* Y5BiTe5 in C2/m: r2SCAN+rVV10 magnetization M 0.0 μ_B/atom
* SrAu5Cd in I-4m2: r2SCAN meta-GGA magnetization M 0.0 μ_B/atom
* Cu2InBSe4 in I-42m: r2SCAN meta-GGA magnetization M 0.0 μ_B/atom
* ordered ZnTe0.5S0.5 in Cm: r2SCAN meta-GGA magnetization M 0.0 μ_B/atom
* Lu3Y in P6_3/mmc: r2SCAN meta-GGA magnetization M 0.6 μ_B/atom
* SrPdCu in Pnma: r2SCAN meta-GGA magnetization M 0.0 μ_B/atom
* Ba2Zn(PO4)2 in C2/m: r2SCAN meta-GGA magnetization M 0.0 μ_B/atom
* TiGa2 in I4_1/amd: DFT-LDA magnetization M 0.0 μ_B/atom
* PdPt3 in I4/mmm: r2SCAN meta-GGA magnetization M 0.4 μ_B/atom
* MgHf2Pt2 in P4/mbm: r2SCAN meta-GGA magnetization M 0.0 μ_B/atom
* LaNiSn2 in Cmcm: r2SCAN meta-GGA magnetization M 0.0 μ_B/atom
* Te3SeO8 in P-1: HSE06+D3 magnetization M 0.0 μ_B/atom
* Ba3As2P in P-62m: HSE06 hybrid DFT magnetization M 0.0 μ_B/atom
* AgScSe2 in P-3m1: r2SCAN meta-GGA magnetization M 0.0 μ_B/atom
* Sc3ZrN4 in Cmmm: DFT (PBEsol) magnetization M 0.0 μ_B/atom
* Na2SrSnSe4 in I-42m: HSE06+D3 magnetization M 0.0 μ_B/atom